a-WO3 with 4.1 OH/nm² (W native oxide model), reaction [C2H3O2]* + MoO2Cl2 → Cl* + [C2H3O2]MoO2Cl at a full inhibitor layer of acetic acid (bound by AcOH + OH* → C2H3O2* + H2O; 3.4 per nm²), less one molecule per cell,, 1.46 nm² surface unit cell, gas-phase pressure of 10 Pa by transition-state theory on optB88-vdW//r²SCAN+rVV10 (remark: not checked against measurements; from a constrained structure, not a true saddle; one patch of a glass that a learned potential made; with estimated vibrations) => base-10 logarithm of the unimolecular rate constant from the adsorbed state in s⁻¹ at 400 °C -2.2
gaseous Co(CO)2, name: dicarbonylcobalt by PBE0-D3(BJ)//ωB97X-D3(BJ) (remark: not checked against measurements; the double hybrid and the other functionals disagree) => vertical electron affinity (VEA) 0.71 eV
inward transport of carbon atoms at the (100)-oriented iridium surface, 1.7 C nm⁻², initial state: lowest-energy site ≤ 2.15 Å deep, final state: lowest-energy site 2.15–4.3 Å deep by RPBE on rescaled rev-vdW-DF2 geometries (remark: the real surface reconstructs, unlike this one) => energy barrier for the entire pathway, neglecting zero-point vibrational energy 1.73 eV
amorphous HfO2 with 6.7 OH per nm², reaction Si(nPr)(OMe)3 → Si(nPr)(OMe)2* + OMe* (with further changes of bonds; Si(nPr)(OMe)3 = trimethoxy(propyl)silane), 1.19 nm² cell, gas at 10 Pa by transition-state theory on rev-vdW-DF2//r²SCAN+rVV10 (remark: this method missed its lab check on sticking probabilities; a lower path may exist; one patch of a glass that a learned potential made; other bonds change too; the product can fall back, so it assumes a further step that takes 1 s; with estimated vibrations) => log10(r_net / s⁻¹) per site at 150 °C, competing reactions neglected -1.7, log10(r_net / s⁻¹) per site at 250 °C, competing reactions neglected -2.9, log10(r_net / s⁻¹) per site at 350 °C, competing reactions neglected -5.4, log10(r_net / s⁻¹) per site at 450 °C, competing reactions neglected -7.3